DFT results

amorphous InGaZnO4 (cooled at 270 K/ps), In atom (bonded to 6 O at 2.08 to 2.40 Å), defect-free, quenched sample 8 / HSE06 on r2SCAN geometries (remark: such values missed their lab check, which had only other elements; a learned potential made the glass) / ¹¹⁵In quadrupolar coupling constant C_Q 172 MHz